Calculated properties

Formula; Case; Functional; Remark; Isotropic ²⁰⁷Pb hyperfine coupling a [MHz]; Anisotropic ²⁰⁷Pb hyperfine constant b (A∥ = a + 2b) [MHz]
beta-gallium oxide; Pb_Ga defect, charge 0, spin 1/2, on the Ga site with 6 O at a mean 2.00 Å, about Cs symmetry, nucleus: Pb with 6 O at 2.19 to 2.35 Å, part of the defect and with the most spin; HSE; "this charge is never the stable one; the isotropic part lacks core polarization"; 40037; -11.3